Simulation summary

CS2 [P42/mnm], at 1.5 GPa by PET-MAD-S 1.6+D3(BJ) (machine-learned potential) => atomic volume 22.0 Å³ per atom
Co2S [Cmcm] by r²SCAN+D3(BJ) => N(E) within ~0.2 eV of EF 0.851 states/eV per atom